Q: What does HSE06 on r²SCAN geometries give for an O atom (bonded to 3 Ga at 1.85 to 2.02 Å) in glassy Ga2O3 (defect-free, melt-quenched sample 5) (remark: such values missed their lab check; a learned potential made the glass)?
A: The ¹⁷O quadrupolar coupling constant C_Q is 6.21 MHz.

Q: What does r2SCAN give for an O atom (bonded to 2 Ga and 1 Zn at 1.81 to 2.01 Å) in amorphous In-Ga-Zn-O (In:Ga:Zn = 1:4:1) (defect-free, melt-quenched sample 3) (remark: such values missed their lab check; a learned potential made the glass)?
A: The ¹⁷O quadrupolar coupling constant C_Q is 5.10 MHz and the EFG tensor asymmetry is 0.73.

Task: estimate the DD-PBE0 result for an O vacancy in amorphous In2O3 (180-atom sample no. 2, Fermi level at the conduction band minimum, against ½O2) (remark: a learned potential made the glass; not checked against measurements).
Answer: ΔEf of the most stable configuration among the sites, q = +2 1.24 eV

Task: estimate the PBEsol on HSE06 geometries result for La on Zr's site next to Ti on Zr's site in monoclinic ZrO2 (P21/c) (charge -2, spin 1/2, about C1 symmetry, nucleus: Zr with 7 O at 2.05 to 2.32 Å, 3.55 Å from the atom with the most spin).
Answer: spin density integrated over the atom's Voronoi cell 0.013 electrons

Task: estimate the r2SCAN result for an Al monovacancy in θ-Al2O3 (at the Al site with 4 O neighbors (average distance 1.77 Å), spin moment 2 μB in the +1 charge state and 3 μB in the 0 charge state) (remark: the spin is unsure; one charge would lose its carrier to a band).
Answer: total mass-weighted distortion ΔQ (+1/0) 5.69 amu^½ Å and peak atomic displacement for the +1/0 charge-state pair 0.88 Å

Q: What does HSE06-D3(BJ)//r²SCAN+rVV10 give for the reaction O-H* + O-Al(OH)2* → (O)2Al(OH)* + H2O (condensation; following O-H* + AlMe3 → O-AlMe2* + CH4 and then O-AlMe2* + H2O → O-AlMe(OH)* + CH4 and then O-AlMe(OH)* + H2O → O-Al(OH)2* + CH4; the grafted Al is bonded to one O and one OH of the surface) on SiO2 (amorphous, OH coverage 4.1 nm⁻²) (1.45 nm² supercell) (remark: not checked against measurements; one patch of a glass that a learned potential made)?
A: The E(separated products) − E(initial state) is 1.50 eV, the reaction energy at the most stable site found, to the separated products is 1.25 eV, the surface reaction energy before desorption of the gaseous product is 0.02 eV and the desorption energy of the gas-phase product is 1.48 eV.

Q: What does ωB97X-D3(BJ) give for the gas-phase protolysis MoHCp(CO)3 + N2H4 → MoH(NH2NH)(CO)3 + CpH?
A: The ΔrS(298 K, 1 bar) is 18.2 J/(mol K) and the change in zero-point energy on reaction is -5.7 kJ/mol.

Task: estimate the PBEsol on HSE06 geometries result for a Si dangling bond (backed by two O and one Si) with added OH (charge 0; 1.6 Å into the amorphous SiO2 from the interface; nearest its centre are O at 0.5 Å, H at 1.0 Å and Si at 1.3 Å) in a stack of SiO2/Si(110) interface (remark: atoms' shifts narrowly missed their lab check; one small model of the interface).
Answer: initial-state contribution to the defect-induced Si 2p binding-energy shift of an atom 1.3 Å from the defect's center 0.23 eV, initial-state contribution to the defect-induced O 1s binding-energy shift of an atom 2.2 Å from the defect's center 0.00 eV, initial-state contribution to the defect-induced O 1s binding-energy shift of an atom 2.5 Å from the defect's center 0.05 eV, initial-state contribution to the defect-induced Si 2p binding-energy shift of an atom 2.7 Å from the defect's center 0.00 eV, initial-state contribution to the defect-induced O 1s binding-energy shift ΔEB of an individual atom 2.9 Å from the defect center (algebraically lower of 2 distinct shifts at that distance) -0.04 eV and defect-induced ΔEB(O 1s) (initial state, one atom 2.9 Å from the defect center, higher of 2 distinct values there) 0.24 eV